* amorphous Al2O3 between W(110) electrodes with 6.2 more O per nm², Al atom (bonded to 4 O at 1.83 to 1.92 Å and 1 W at 3.22 Å; 2.0 Å from the defect's centre; 2.8 Å into the amorphous Al2O3 from the electrode's outer plane) at an O vacancy (1.4 Å outside the electrode's outer plane) in a stack: LAK ΔSCF on r2SCAN geometries (remark: atoms' shifts narrowly missed their lab check; one small model of the interface; the stack has a lower, rebuilt form; the frozen core made Al's shifts 12% off in test molecules) Al 2p CLS vs. the same atom with the defect absent -0.69 eV
* amorphous Al2O3 between TaN(001) electrodes, Al atom (bonded to 3 O at 1.75 to 1.79 Å and 1 N at 1.76 Å; 2.4 Å into the amorphous Al2O3 from the electrode's outer plane) in a stack: r2SCAN ΔSCF (remark: atoms' shifts narrowly missed their lab check; one small model of the interface; the stack has a lower, rebuilt form; the shift's zero is unsure by a few tenths of an eV; the frozen core made Al's shifts 12% off in test molecules) core-level shift (CLS) of Al 2p from its mean binding energy in amorphous Al$_2$O$_3$ between 3 and 5.5 Å from the metal -1.20 eV
* amorphous Al2O3 on amorphous In3GaZn2O8, Al atom (bonded to 4 O at 1.73 to 1.83 Å; 2.4 Å from the defect's centre; 0.8 Å into the amorphous Al2O3 from the interface) at an O vacancy with added H (charge +3; 1.2 Å into the amorphous In3GaZn2O8 from the interface) in a stack: PBEsol ΔSCF on HSE06 geometries (remark: atoms' shifts narrowly missed their lab check; one small model of the interface; includes a wider rearrangement of the stack; atoms move off their sites; the passivant doesn't stay bonded at the defect; the frozen core made Al's shifts 12% off in test molecules) Al 2p CLS vs. the same atom with the defect absent 1.81 eV, ΔE$_B$^initial(Al 2p) vs. the same atom without the defect 1.70 eV, final-state (screening) contribution to the Al 2p binding energy shift relative to the same atom in the defect-free structure 0.11 eV
* wurtzite AlN, nitrogen vacancy paired with a hafnium-for-aluminum substitution (VN–HfAl), charge -2, atom: Al with 3 N at 1.97 to 1.98 Å, 1.8 Å from the defect: r2SCAN ΔSCF (remark: such values missed their lab check, which had only other elements) Al 2p core-level shift relative to the perfect crystal -2.10 eV, Al 2p BE shift due to initial-state effects, relative to the perfect lattice -1.52 eV, final-state relaxation contribution to the Al 2p BE shift from the perfect-lattice value -0.58 eV
* Al2O3 on GaN(0001), Al atom (bonded to 1 H at 1.61 Å and 3 O at 1.71 to 1.80 Å; bonded to the added H; 4.3 Å into the amorphous Al2O3 from the interface at the Ga face (0001) of GaN) at interstitial H (charge -1; 3.3 Å into the amorphous Al2O3 from the interface at the Ga face (0001) of GaN) in a stack: PBEsol ΔSCF on HSE06 geometries (remark: atoms' shifts narrowly missed their lab check; one small model of the interface; the glass has partly ordered; includes a wider rearrangement of the stack; the frozen core made Al's shifts 12% off in test molecules) Al 2p binding energy shift relative to the average inside the defect-free amorphous Al$_2$O$_3$ -0.16 eV, initial-state component of the Al 2p binding-energy shift, referenced to the average peak position inside the pristine a-Al$_2$O$_3$ -0.04 eV, Al 2p binding energy shift arising from final-state effects, relative to the average line inside the amorphous Al$_2$O$_3$ in the absence of the defect -0.12 eV
* amorphous HfO2 between Ti3AlC(001) electrodes, Al atom (bonded to 1 N at 2.07 Å and 5 Ti at 2.65 to 3.00 Å; bonded to the added N; in the electrode's outer plane) at interstitial N (0.3 Å outside the electrode's outer plane) in a stack: r2SCAN ΔSCF (remark: atoms' shifts narrowly missed their lab check; one small model of the interface; the stack's own moments are left out; the frozen core made Al's shifts 12% off in test molecules) Al 2p CLS vs. the same atom with the defect absent 0.50 eV
* Si$_3$N$_4$/Al$_{0.25}$Ga$_{0.75}$N system (polar Al$_{0.25}$Ga$_{0.75}$N orientations), Al atom (bonded to 3 N at 1.86 to 1.90 Å and 1 Se at 2.38 Å; bonded to the added Se; 1.0 Å into the Al0.25Ga0.75N from the interface at the metal face (0001) of Al0.25Ga0.75N) at an N dangling bond (backed by two Si and one Al) with Se in place of the N (charge +2; 1.4 Å into the amorphous Si3N4 from the interface at the metal face (0001) of Al0.25Ga0.75N) in a stack: HSE06 ΔSCF (remark: atoms' shifts narrowly missed their lab check; one small model of the interface; includes a wider rearrangement of the stack; its carriers may lie in a trap of the stack's own; a bond of the stack has broken; the frozen core made Al's shifts 12% off in test molecules) Al 2p CLS vs. the same atom with the defect absent 0.40 eV
* rhombohedral LaAlO$_3$ in R$\bar{3}$c, oxygen vacancy paired with a silicon-for-aluminum substitution (VO–SiAl), charge +1, atom: Al with 5 O at 1.84 to 1.88 Å, 2.0 Å from the defect: r2SCAN ΔSCF (remark: such values missed their lab check, which had only other elements) Al 2p core-level shift relative to the perfect crystal -0.16 eV, Al 2p BE shift due to initial-state effects, relative to the perfect lattice 0.19 eV, final-state relaxation contribution to the Al 2p BE shift from the perfect-lattice value -0.35 eV
* Al$_2$O$_3$/4H-SiC(0001), Al atom (bonded to 5 O at 1.84 to 1.98 Å; 3.0 Å from the defect's centre; 1.7 Å into the amorphous Al2O3 from the interface at the Si face (0001) of 4H-SiC) at interstitial H (charge +1; 1.2 Å into the amorphous Al2O3 from the interface at the Si face (0001) of 4H-SiC) in a stack: r2SCAN ΔSCF on HSE06 geometries (remark: atoms' shifts narrowly missed their lab check; one small model of the interface; the frozen core made Al's shifts 12% off in test molecules) Al 2p CLS vs. the same atom with the defect absent 0.19 eV